Simulation summary

gas-phase reaction GeBr4 + NH3 → GeBr3(NH2) + HBr
functional: ωB97M(2)//PBE0-D3(BJ)
remark: not checked against measurements; the barrier from the reactants' complex may be much higher
activation enthalpy at 298 K (one step, from separated reactants): 67.4 kJ/mol